DFT results

1T-vanadium(IV) selenide was studied in HISS, where its largest spin moment on one atom equals 1.786 μB.
Within TASK, Fr2MnI2Cl4 (I4/mmm) is found to have a largest spin moment on one atom of 3.621 μB.